compound	symmetry	case	method	remark	result
LaLuMgO4	I4mm	-	DFT-r2SCAN	-	hole mass (harmonic mean over directions) 2.239 m_e
rock-salt sodium iodide	-	[111] axis strained by -4.5%, remaining dimensions unchanged	DFT-PBEsol	-	hole mass (harmonic mean over directions) 0.687 m_e; energy relative to the unstrained cell 6.202 meV/atom; uniaxial stress, positive in tension -1.289 GPa
CdZn3O4	Cm	at 12 GPa	PBE+D3(BJ)	-	hole mass (harmonic mean over directions) 0.281 m_e
Hg2ZnTe3	C2	+1% uniaxial strain along [100]	DFT-PBE	doubtful	hole mass (harmonic mean over directions) 0.496 m_e
Sc4YBN6	P3m1	-	DFT-r2SCAN	-	hole mass (harmonic mean over directions) 2.763 m_e
SrSnO3	P63mc	-	DFT-PBE	-	hole mass (harmonic mean over directions) 2.241 m_e
monoclinic NaOH	P21/m	-2% biaxial strain in the (001) plane	DFT-PBEsol	doubtful	hole mass (harmonic mean over directions) 1.279 m_e
Y3Sc2In3N8	Cm	-	DFT-r2SCAN	-	hole mass (harmonic mean over directions) 0.558 m_e